Calculated properties

## CaCN2(11-20) [R-3m] deposited on WSe2(0001) [P63/mmc]
r2SCAN+rVV10 with HSE06 band edges results
hole barrier from CaCN2 into WSe2: -0.0340 eV
electron barrier from WSe2 into CaCN2: 3.40 eV

## MgB7(011) [Imma] deposited on Ba2HfS4(110) [I4/mmm]
r2SCAN+rVV10 with HSE06 band edges results
hole barrier from MgB7 into Ba2HfS4: 0.861 eV
electron barrier from Ba2HfS4 into MgB7: 1.39 eV

## Pna21 CdP2(100) on F-43m BP(110)
r2SCAN+rVV10 with HSE06 band edges results
hole barrier from CdP2 into BP: -0.0430 eV
electron barrier from BP into CdP2: 0.124 eV

## Ba2ZnSb2(110) [Ibam] deposited on RbTbSe2(10-14) [R-3m], lattice match 2
r2SCAN+rVV10 with HSE06 band edges results
remark: 4f levels left out
hole barrier from Ba2ZnSb2 into RbTbSe2: 2.15 eV
electron barrier from RbTbSe2 into Ba2ZnSb2: 0.231 eV